First-principles data

Within r2SCAN+rVV10, PdAl₂O₄ (palladium aluminate) [P2₁/c] is found to have a ρ of 5.47 g cm⁻³, an energy above the lowest-energy combination of other phases of 60 meV atom⁻¹, an E_coh per atom of 5.85 eV per atom and a density of states at the Fermi level of 0.03 per eV per atom. Within r2SCAN meta-GGA, Rb3Ba7Ni5Ir5O30 [R3m] is found to have a volume per atom of 13.4 Å³ per atom.